DFT results

r2SCAN meta-GGA gives tetragonal palladium monosulfide(210) a surface energy of 0.97 J/m2.

r2SCAN meta-GGA gives Al1 Fe2 Si1(110) (space group Fm-3m) a surface energy of 1.89 J/m2.

r2SCAN meta-GGA predicts that Rh3 Ta4(11-21) (space group P6/mmm) has a surface energy of 2.43 J/m2.

r2SCAN meta-GGA predicts that Au1 Pd2 Zr6(109) (space group I4/mmm) has a surface energy of 1.59 J/m2.

r2SCAN meta-GGA gives Hf16 O48 Pt1 Zn15(110) (space group P1) (remark: may be polar) a surface energy of 1.50 J/m2.

r2SCAN+rVV10 predicts that the (210) surface of In7AlAs8 (space group C2) has a surface energy of 0.73 J/m2.

r2SCAN meta-GGA gives ditantalum pentoxide(211) (space group I-4) (remark: may be polar) a surface energy of 1.30 J/m2.

r2SCAN meta-GGA gives the (11-21) surface of Zr2Be4H3 (space group P6/mmm) a surface energy of 1.96 J/m2.

r2SCAN meta-GGA predicts that ordered Ga0.125Al0.875N(001) (space group Cm) has a surface energy of 2.30 J/m2.

r2SCAN meta-GGA predicts that Al2 Mn1 O5(001) (space group C2/c) has a surface energy of 1.76 J/m2.

r2SCAN meta-GGA predicts that ordered GaAs0.25P0.75(110) (space group P-43m) has a surface energy of 0.86 J/m2.

r2SCAN+rVV10 gives Al2 Sn1 Te4(110) (space group I422) (remark: perhaps lowered by a distortion) a surface energy of 0.25 J/m2.